DFT results

B2 VRu in Pm-3m
functional: MS2
near-Fermi-level density of states (DOS, window half-width ≈ 0.4 eV): 1.479 states/eV per atom